Calculated properties

## reaction cyclo[CH(Si)CHCHCHCH]* → (Cp)* + Si* on Si-terminated Mo3Si(110)
rev-vdW-DF2 results
d$_{TS}$(Si-C), breaking bond: 2.19 Å
magnitude of the imaginary frequency at the transition state in the rigid-slab approximation: 81 cm^-1
net QTAIM charge on the adsorbate in the transition state: -0.20 e
ZPVE correction to the forward barrier height: -0.03 eV

## loss of SiCl from cyclo[CH(SiCl)CHCHCHCH](a) to give Cp(a) + SiCl(a) on δ-phase Ni$_{2}$Si (Ni-terminated (100) surface, cell edges b < a < c)
rev-vdW-DF2 results
d$_{TS}$(Si-C), breaking bond: 2.82 Å
magnitude of the imaginary frequency at the transition state in the rigid-slab approximation: 36 cm^-1
net QTAIM charge on the adsorbate in the transition state: 0.06 e
ZPVE correction to the forward barrier height: -0.02 eV

## splitting of adsorbed cyclo[CH(SiH)CHCHCHCH] into adsorbed Cp and adsorbed SiH on the Ni/Si-terminated (111) facet of NiSi
rev-vdW-DF2 results
d$_{TS}$(Si-C), breaking bond: 2.65 Å
magnitude of the imaginary frequency at the transition state in the rigid-slab approximation: 165 cm^-1
net QTAIM charge on the adsorbate in the transition state: -0.93 e
ZPVE correction to the forward barrier height: -0.03 eV

## the reaction cyclo[CH(SiI3)CHCHCHCH]* → (Cp)* + SiI3* on Si-terminated NiSi2(111)
rev-vdW-DF2 results
remark: a lower path, on which other bonds change too, may exist
d$_{TS}$(Si-C), breaking bond: 2.44 Å
magnitude of the imaginary frequency at the transition state in the rigid-slab approximation: 59 cm^-1
net QTAIM charge on the adsorbate in the transition state: -0.74 e
ZPVE correction to the forward barrier height: -0.05 eV